First-principles data

alpha-NiMoO₄, +1.6% equibiaxial strain in (001)
functional: r2SCAN+rVV10
calculated band gap: 2.33 eV
measured: unstrained NiMoO4 (C2/m): band gap 2.2 eV

rhombohedral Ga₈As₃Sb₅ [R3m], in the In₈As₃Sb₅ lattice
functional: OFR2
calculated band gap: 0.00 eV

C5H4N2O3S2 [P-1], -3.6% biaxial strain in the (001) plane, other dimensions held
functional: rVV10
calculated band gap: 1.93 eV

orthorhombic BeMg₂SSe₂ [Imm2]
functional: HSE06
calculated band gap: 3.77 eV

Ba3HfTi2O9 [Amm2]
functional: HSE06
calculated band gap: 4.03 eV

hexagonal LaH₃ [P6₃/mmc]
functional: r2SCAN
calculated band gap: 0.86 eV
measured: LaH3 (Fm-3m): optical gap 1.87 eV

trigonal LiMnIrO₆ [P-31c]
functional: v2-sregTM
remark: doubtful
calculated band gap: 0.00 eV

monoclinic WPO₅ [C2/c]
functional: PBEsol
calculated band gap: 0.00 eV

rhombohedral Tl₄MnSnF₁₂ [R-3m], under 2 GPa pressure
functional: HSE06
calculated band gap: 3.06 eV

Au4Ag3 [Immm]
functional: HSE06
calculated band gap: 0.00 eV

tetragonal In₂Ga₂NSb₃ [P4mm]
functional: HSE06
calculated band gap: 0.00 eV

rhombohedral Li₄NCl [R-3m], -1.5% equibiaxial strain in (10-10)
functional: PBE0@PBE
calculated band gap: 3.51 eV